DFT results

We ran r2SCAN on an O atom (bonded to 2 In and 1 Ga at 1.81 to 2.12 Å) in amorphous oxide with a metal composition of In:Ga:Zn = 1:2:1 (undefected host, quenched structure no. 1) (remark: such values missed their lab check; a learned potential made the glass) and found that its NQCC C_Q for ¹⁷O is 4.25 MHz and its η (EFG) is 0.80. We ran r2SCAN on Cu_i in ordered Hf0.5Zr0.5O2 in P21, monoclinic (alloy with an ordered atomic arrangement) and found that its nearest-neighbour Cu–O distance, charge state +3 is 1.81 angstrom and its nearest-neighbour Cu–O distance, charge state -1 is 1.99 angstrom. We ran ωB97M-V//ωB97X-D3(BJ) on the gas-phase ion-pair formation e⁻ + FeI(CO) → Fe(CO)⁺ + I⁻ + e⁻ (remark: not checked against measurements; unsure, as CCSD(T) disagrees) and found that its thermochemical onset at 0 K is 7.11 eV. We ran LAK on r²SCAN geometries on an O atom (bonded to 3 Ga; 2.88 Å from the defect) at interstitial H (charge -1; as H on metal; nearest metals Ga at 1.5 Å, Ga at 2.7 Å, Ga at 2.9 Å, Ga at 3.1 Å and Ga at 3.4 Å) in amorphous Ga2O3 (remark: such values missed their lab check; a learned potential made the glass; usually not the lowest form at this charge) and found that its NQCC C_Q for ¹⁷O is 4.70 MHz. When Vac_Ga in IGZO in P2/m, monoclinic (Ga and Zn ordered in rows, charge -2, spin 1/2, about Cs symmetry, nucleus: Ga with 5 O at 1.81 to 2.15 Å, 2.15 Å from the atom with the most spin) is calculated with DD-PBE0 on HSE06 geometries (remark: this charge is never the stable one; a lower, rearranged state exists; the state is in doubt), the nuclear quadrupole coupling constant (NQCC) of gallium-69 is -20.8 MHz and the spin-up minus spin-down electron count in the atom's Voronoi cell is -0.005 electrons. When rock salt Al0.67Sc0.33N with Si on 6.25% of the cation sites and compensating vacancies on 2.08% of the cation sites (stress-free, one quasi-random Al28Sc16Si3N48 cell) is calculated with r²SCAN+rVV10 (remark: not checked against measurements), the lattice parameter a is 4.205 angstrom. We ran r²SCAN ΔSCF on r²SCAN+rVV10 geometries on a C atom (bonded to 3 H and Al; one of 2 alike) of gaseous isopropoxodimethylaluminium (AlMe2(OiPr)) (isolated molecule) (remark: its lab check passed, but lacked some of these elements) and found that its binding energy Eb of the carbon 1s level with respect to the vacuum level on a scale anchored to one measured peak is 289.54 eV, its C 1s binding energy shift relative to C bonded to 4 H in gas-phase CH4 is -1.31 eV, its initial-state contribution to the C 1s core-level shift relative to C bonded to 4 H in gas-phase CH4 is -0.41 eV and its final-state relaxation contribution to the C 1s chemical shift from carbon bonded to 4 hydrogen atoms in the free CH4 molecule is -0.90 eV. We ran r2SCAN on the C_Si–C_i pair in silicon (charge 0, D2d symmetry, local vibrational mode: the 3rd highest of 3) (remark: the ground state's spin is unsure) and found that its tilt of the oscillation direction away from ⟨100⟩ for one of the two C atoms of the defect complex is 1 °. When the bond scission of adsorbed SiH2CH3 that gives SiHCH3* and H* on nickel (111) is calculated with optB88-vdW//rev-vdW-DF2 (remark: not checked against measurements), the energy change of the surface reaction, each species adsorbed on its own is -0.31 eV. We ran rev-vdW-DF2 on the reaction Ir(EtCp)(chd)(g) + 13 NH3(g) → Ir(s) + 13 HCN(g) + 43/2 H2(g) (chd: 1,3-cyclohexadiene) (remark: this method missed its lab check, putting depositions too far uphill) and found that its reaction energy (electronic) is 27.55 eV, its free energy of reaction, ΔGr, at 200 °C and a partial pressure of 1 bar for each gas is 9.31 eV, its free energy of reaction, ΔGr, at 300 °C and a partial pressure of 1 bar for each gas is 6.55 eV and its free energy of reaction, ΔGr, at 400 °C and a partial pressure of 1 bar for each gas is 3.73 eV. When one H atom on free-standing pristine monolayer h-BN (where it lands) is calculated with r²SCAN+rVV10, the total magnetization is 1 μ_B. When the Σ19 (116)[1-10] symmetric tilt grain boundary in fcc Rh is calculated with r2SCAN (remark: may depend on the cell's size; may include another fault beside the boundary), the shortest Rh–Rh interatomic distance is 2.54 angstrom. We ran r²SCAN+rVV10 on a free-standing (101) film of 12 cation layers cut from polar orthorhombic (Pca21) HfO2 (polar axis c, with 3 H2O taken up on each face and 1 × (H⁺ taken off on the positive face and H⁺ added on the negative face) per 36 Å² cell) (remark: not checked against measurements) and found that its surface stress component parallel to the 5.01 Å lattice vector (positive = tensile) is -0.53 N/m, its tension-positive surface stress at right angles to the cell's 5.01 Å side is 0.36 N/m and its surface shear stress magnitude along the 5.01 Å cell vector is 0.56 N/m. When the protonolysis reaction WO2Cl2(g) + HI(g) → WO2ClI(g) + HCl(g) is calculated with ωB97X-D3(BJ), the length of the newly formed W–I bond in the first product is 2.58 angstrom, the first-product Mayer bond order for the newly created W–I bond is 1.13, the Hirshfeld charge of W in the first product is 0.70 e, the H-Cl distance (new bond, second product) is 1.28 angstrom and the H–Cl Mayer bond order in the second product (new bond) is 0.99. When the aqueous cleavage of the Ga-N bond of Ga(OH)2(H2O)-NHGa(OH)2(H2O) (a cluster model of GaN) by HF2⁻ (3 further explicit waters, etchant at 1 mol/L, a path on which the metal first binds the new group) is calculated with LC-ωPBE-D3(BJ)/SMD//B3LYP-D4 (remark: this method missed its lab check; includes the metal's uptake of water; the metal may hold too few waters; forms with a further bridge, which can be much lower, were left out), the Gibbs free energy of the reactant complex relative to the separated reactants at 25 °C is -6.4 kJ mol⁻¹, the first transition-state free energy referenced to the reactants at infinite separation (gallium–fluorine bond formation, 25 °C) is 15.7 kJ mol⁻¹, the Gibbs energy change at 25 °C from the separated reactants to the first intermediate (bond uncleaved, metal bearing a new group other than water) is -11.5 kJ mol⁻¹, the Gibbs energy at 25 °C of the 2nd TS (Ga–F bond formation, 2 hydrogen transfers) minus that of the separated reactants is 1.8 kJ mol⁻¹, the ΔG(IM2) relative to isolated reactants (bond unbroken, new metal-bound group other than H₂O, T = 25 °C) is -29.3 kJ mol⁻¹ and the Gibbs free energy change from the isolated reactants to transition state 3 (gallium–nitrogen bond scission) at 25 °C is 33.6 kJ mol⁻¹. We ran TASK on r²SCAN geometries on GaN (P63mc) with Ge on 6.25% of the Ga sites (2.7×10²¹ cm⁻³) (periodic array of neutral dopants, at the undoped r2SCAN lattice, no spin-orbit coupling) (remark: not checked against measurements) and found that its Fermi level relative to the conduction band minimum in the rigid-band model of the undoped host with the same number of electrons is 1.897 eV and its D(EF) for rigid bands of the pure host at matched electron density is 3.5e+21 per eV per cm³. When electron-impact ion-pair formation from gas-phase Zr(NH2)2 yielding Zr(NH2)⁺ and NH2⁻ is calculated with B2GP-PLYP-D3(BJ)//ωB97X-D3(BJ) (remark: not checked against measurements; a ground state's spin is unsure), the thermochemical onset at 0 K is 9.63 eV. We ran r²SCAN+rVV10 on the reaction Cl* + H* → HCl(g) (recombinative desorption) at the two atoms of one dimer (Si-Cl and Si-H) on Si(001)-(2×1), otherwise clean, 1 subsurface Ge atom under the site (2.36 nm² supercell) (remark: not checked against measurements) and found that its net reaction energy to the desorbed, separated products is 2.94 eV, its reaction energy, final state = products on the surface before desorption is 2.87 eV and its E_des (product) is 0.07 eV. When the reactant complex of the gas-phase ligand exchange TaF5 + SiH2I2 → TaF4I + SiH2FI (singlet) is calculated with r²SCAN-D4//ωB97X-D3(BJ) (remark: not checked against measurements), the relative enthalpy at 298 K (vs. separated reactants) is -24.3 kJ mol⁻¹. When a coherent epitaxial Fe layer on the clean TiN(111) surface with Ti as the outermost substrate layer (1 ML coverage) is calculated with r²SCAN+rVV10 (remark: the slab's magnetism may be an artefact), the E_vac − EF is 3.97 eV, the shortest interfacial bond length to substrate Ti is 2.56 angstrom, the Bader atomic charge averaged over the first layer is -0.49 e, the abs(ms) per atom in the topmost layer, Hirshfeld partitioning is 2.99 μ_B and the d-band center (εd) of the topmost layer relative to EF is -1.22 eV. When Hf on Al's site in In3AlAs4 in P-43m (an ordered alloy) is calculated with HSE06 + a hydrogenic model with r²SCAN's band mass (remark: spin-orbit coupling matters here, and is left out; less sure for a partly filled d or f shell; this method missed its lab check), the ε(+1/0) − Ev is 1.04 eV and the Ec − ε(+1/0) is 0.00 eV. When aqueous [MoF4(OH)2]²⁻ (octahedral, triplet) is calculated with ωB97M-V/SMD//B3LYP-D4 with no outer waters, the HOMO level is -7.705 eV, the lowest unoccupied MO energy (orbital may be spatially diffuse) is 0.605 eV, the continuum solvation energy is -879.0 kJ mol⁻¹ and the electric dipole moment with respect to the center of mass is 5.04 D. We ran r²SCAN+rVV10//rev-vdW-DF2 on NH3* → NH2* + H* on Ru(0001) precovered with 7.9 O/nm² (supercell area of 1.02 nm²) (remark: not checked against measurements) and found that its energy change of the surface reaction, each species adsorbed on its own is 0.80 eV. We ran HSE06 on r²SCAN geometries on an In atom (bonded to 4 O; 3.99 Å from the defect) at interstitial H (charge -1; as H on metal; nearest metals Zn at 1.6 Å, In at 2.0 Å, Zn at 2.8 Å, Zn at 3.5 Å and Zn at 3.6 Å) in amorphous oxide with a metal composition of In:Ga:Zn = 2:1:2 (remark: such values missed their lab check, which had only other elements; a learned potential made the glass; usually not the lowest form at this charge; the sign means little, as η is near 1) and found that its nuclear quadrupole interaction constant C_Q(¹¹⁵In) is 232 MHz. When wurtzite-type Al0.67Sc0.33N with boron substituted on 16.7% of the cation sites ((0001) film, -1% biaxial strain, one Al24Sc16B8N48 SQS) is calculated with PBEsol (remark: the same calculation in r2SCAN+rVV10 missed its lab check), the ε∞,⊥ is 5.81 and the ε∞,∥ is 5.93. When rutile TiO2 ((110) film clamped to the lattice of WO2, space group Imma) is calculated with HSE06 on r²SCAN+rVV10 geometries (remark: not checked against measurements), the computed VBM–CBM gap is 3.64 eV. We ran r2SCAN on an O atom (neighbours Ga at 1.86 Å (which has 4 O), Ga at 1.93 Å (5 O), Ga at 1.95 Å (3 O); 4.97 Å from the defect) at an O vacancy (charge +1; the missing O was bonded to 1 In and 2 Ga; nearest metals Ga at 1.7 Å, In at 1.9 Å, Ga at 2.3 Å, In at 2.7 Å and Ga at 3.5 Å) in non-crystalline In-Ga oxide of metal composition In:Ga = 1:2 (remark: a learned potential made the glass; this form is never the stable one in HSE06) and found that its s-channel spin population in the atom's projector augmented-wave sphere is 0.007 electrons and its atomic p spin population (PAW sphere) is 0.053 electrons. We ran rev-vdW-DF2 on the TiSi(210) surface reaction SiBrI* → SiBr* + I* (Si-terminated slab, cell edges b < c < a) (remark: not checked against measurements) and found that its energy change of the surface reaction, each species adsorbed on its own is 0.11 eV. We ran optB88-vdW on rev-vdW-DF2 geometries on an ordered monolayer of the carboxylic acid C9H18O2 (R-COOH → RCOO* + H*, R = octyl, H* on a surface anion) on bare α-Al2O3(0001) (5.11 molecules per nm², 1 per cell) (remark: not checked against measurements) and found that its energy of reaction per attached molecule starting from the unfunctionalised substrate and the gas (negative if downhill) is -3.15 eV. When the reaction HF(g) → HF(surface, split or whole) on AlN(10-10), with one F on each top Al and one H on each top N, after adsorbing 1.1 HF per nm² (0.93 nm² supercell) is calculated with HSE06//r²SCAN+rVV10 (remark: not checked against measurements), the coverage-averaged reaction energy, 0 → this coverage is -0.36 eV. When the band of the symmetric C-H stretch of CH3 bonded to N (6 modes per cell) at the reacting site after the step Ge-H* + Hf(NMe2)4 → Ge-Hf(NMe2)3* + HNMe2 on Ge(100)-(2×1), with one H on each dimer atom (1.3 nm² cell) is calculated with PBEsol (remark: the product may have lower forms), the bond length averaged over the stretching bonds is 1.112 angstrom. When freestanding GaS monolayer with one Ga vacancy is calculated with rev-vdW-DF2 (remark: one charge is never the lowest in HSE06 (negative U); such values missed their lab check), the ε(+1/0) − Ev is 0.39 eV, the Ec − ε(+1/0) is 2.04 eV, the charge-state transition energy E(+1/0) on the absolute vacuum scale is -6.06 eV, the ε(0/-1) − Ev is 0.68 eV, the Ec − ε(0/-1) is 1.75 eV and the charge-state transition energy E(0/-1) on the absolute vacuum scale is -5.76 eV.